Calculated properties

substrate-free HfO$_{2}$ film 6 cation layers thick, cut parallel to the (110) plane of the tetragonal P42/nmc crystal, indexed on a 3.6 × 3.6 × 5.2 Å cell, with 2 HCl taken up on each face per 26 Å² cell
functional: r2SCAN+rVV10
remark: not checked against measurements; it may have no barrier to the lower form; only metastable
mean cation Bader charge in cation layer 1 (counted from the surface, mean of both faces): 2.62 e
mean cation Bader charge in cation layer 2 (counted from the surface, mean of both faces): 2.68 e
mean cation Bader charge in cation layer 3 (counted from the surface, mean of both faces): 2.67 e